{"compound": "orthorhombic Cu₂Ni₂Al₅Si₃", "space_group": "Fmm2", "method": "PET-OMat-S (machine-learned potential)", "minimum optical phonon frequency ω_min at the Γ point (imaginary modes negative) [cm⁻¹]": 137.0}
{"compound": "ζ′-Au₅Sn", "system": "-1.5% biaxial strain in the (0001) plane", "method": "HSE06 hybrid DFT", "remark": "doubtful: the k-mesh, or the interpolation on it, may be too coarse", "D(E) averaged from about 0.2 eV below to about 0.2 eV above EF [states/eV per atom]": 0.191, "E(ε) − E(0) [meV per atom]": 4.563}
{"compound": "C28H26Sn2", "space_group": "P-1", "method": "PBEsol+D3(BJ)", "remark": "doubtful", "directionally averaged hole effective mass (harmonic mean) [m0]": 4.344}
{"compound": "orthorhombic CrFeH", "space_group": "Pmma", "method": "GGA-PBEsol", "Debye temperature from elastic constants [K]": 815.2}
{"compound": "trigonal In₃Ga₃P₂As₄", "space_group": "P3m1", "system": "+1.6% biaxial strain in the (11-20) plane", "method": "GGA-PBEsol", "E(ε) − E(0) [meV per atom]": 4.524, "average in-plane stress (tensile positive) [GPa]": 1.971}
{"compound": "tetragonal Pb₂ZnGe₂O₇", "space_group": "P-42₁m", "system": "on the lattice of Ca2ZnGe2O7", "method": "r2SCAN meta-GGA", "mean nearest-neighbour distance [Å]": 1.836, "average distance from the Pb site to its 8 nearest neighbors [Å]": 2.646}
{"compound": "tetragonal POF", "space_group": "P4₁2₁2", "method": "HSEsol", "calculated minimum direct band gap [eV]": 3.689}
{"compound": "Mg2Sc2Cu", "space_group": "I4/mmm", "method": "DFT-LDA", "remark": "without LO-TO splitting", "highest phonon wavenumber at q = 0 (without LO–TO splitting) [cm⁻¹]": 269}